DFT results

Crystal & Symmetry & System & Functional & Remark & Result \\
\hline
ZnAl₂TiO₆ & R3 & - & DFT-r2SCAN & - & direction-averaged optical dielectric constant 4.250; isotropically averaged refractive index n(λ → ∞) 2.062; linear birefringence (e-ray index minus o-ray index) -0.088 \\
Sr₂P₂O₂S₃ & C2/m & - & DFT-PBEsol & doubtful & direction-averaged optical dielectric constant 11.14; isotropically averaged refractive index n(λ → ∞) 3.338 \\
KLaSTe & R3m & - & DFT-PBEsol & - & direction-averaged optical dielectric constant 5.894; isotropically averaged refractive index n(λ → ∞) 2.428; linear birefringence (e-ray index minus o-ray index) -0.421 \\
CaMg₂CdO₄ & Cmmm & - & PBEsol+D3(BJ) & - & direction-averaged optical dielectric constant 4.069; isotropically averaged refractive index n(λ → ∞) 2.017 \\
Rb₄HIBr₂ & P2/m & - & PBEsol+D3(BJ) & - & direction-averaged optical dielectric constant 2.685; isotropically averaged refractive index n(λ → ∞) 1.639 \\
ordered Cs₀.₂₅Rb₀.₂₅Li₀.₅Br₀.₇₅Cl₀.₂₅ & Amm2 & - & DFT-PBEsol & - & direction-averaged optical dielectric constant 2.780; isotropically averaged refractive index n(λ → ∞) 1.667 \\
YAgO₂ & P6₃/mmc & 12 GPa & DFT-r2SCAN & - & direction-averaged optical dielectric constant 4.809; isotropically averaged refractive index n(λ → ∞) 2.193 \\
K₃NaSiCN₄ & Cm & - & DFT-PBEsol & doubtful & direction-averaged optical dielectric constant 3.217; isotropically averaged refractive index n(λ → ∞) 1.794 \\
TlGaF6 & R-3 & - & DFT-PBEsol & - & direction-averaged optical dielectric constant 2.761; isotropically averaged refractive index n(λ → ∞) 1.662; linear birefringence (e-ray index minus o-ray index) 0.026 \\
Mg₂GaAsN₄ & Pmn2₁ & - & DFT-r2SCAN & - & direction-averaged optical dielectric constant 4.680; isotropically averaged refractive index n(λ → ∞) 2.163 \\
K₃Br₂ClF₆ & C2/m & - & DFT-PBEsol & - & direction-averaged optical dielectric constant 2.170; isotropically averaged refractive index n(λ → ∞) 1.473 \\
Rb₃Sc₂AlSb₃H₃ & R3 & - & DFT-PBEsol & - & direction-averaged optical dielectric constant 6.616; isotropically averaged refractive index n(λ → ∞) 2.572 \\